[GGA-PBEsol] (100)-oriented tetragonal WO3 surface in P4/ncc, #130, 5.2 Å thick film: EA = 5.63 eV; vs experimental value: WO3 (P21/c): electron affinity 6.4 eV
[DFT-LDA] LaPd2In in P6_3/mmc, #194, lanthanum-site lutetium, sublattice concentration 1/8 (remark: doubtful: it includes the strain energy of another functional's geometry): substitutional energy = 0.02 eV
[GGA-PBE] CsCl-type MgRh in Pm-3m, (110) surface, 6.6 Å film: surface energy γ = 1.56 J/m^2
[PET-OMAD-S+D3(BJ) (machine-learned potential)] ordered Al0.25Ga0.75P in P-43m, #215: mixing enthalpy with respect to F-43m AlP and F-43m GaP = 3.028 meV/atom